Simulation summary

Q: What does r2SCAN meta-GGA give for rhombohedral In6WO12 in R-3, No. 148 (-3.6% uniaxial deformation along [0001]) (remark: without LO-TO splitting)?
A: The top optical phonon is 848 cm⁻¹.

Task: estimate the DFT (PBEsol) result for tetragonal SrSe3 in P-421m, No. 113 (remark: without LO-TO splitting).
Answer: top optical phonon 239 cm⁻¹

Task: estimate the DFT (PBEsol) result for trigonal BaY2Se3 in P-3m1, No. 164 (cell parameters taken from BaLa2Se3) (remark: without LO-TO splitting).
Answer: top optical phonon 165 cm⁻¹

Task: estimate the rVV10 result for monoclinic AgAuS2 in C2/m, No. 12 (remark: without LO-TO splitting).
Answer: top optical phonon 302 cm⁻¹

Task: estimate the r2SCAN meta-GGA result for WFe2Ni in P4/mmm (at 7.5 GPa) (remark: without LO-TO splitting).
Answer: top optical phonon 294 cm⁻¹

Task: estimate the HSE06 hybrid DFT result for rocksalt ScS (uniaxial ε_[110] = +3.6%, ε_⊥ = 0) (remark: without LO-TO splitting).
Answer: top optical phonon 330 cm⁻¹

Task: estimate the r2SCAN meta-GGA result for rhombohedral InAlBi2 in R3m, No. 160 (cell parameters taken from InAlSb2) (remark: without LO-TO splitting).
Answer: top optical phonon 317 cm⁻¹

Task: estimate the r2SCAN meta-GGA result for cubic Ba3MgO in Pm-3m, No. 221 (remark: without LO-TO splitting).
Answer: top optical phonon 139 cm⁻¹